Simulation summary

Within r²SCAN, Li2Zn2S3 (space group P42/nmc) is found to have a magnetic moment of 0.00 μB/atom.

Ga7RuSi8O28 (space group P1) was studied in r²SCAN, where its magnetic moment equals 0.11 μB/atom.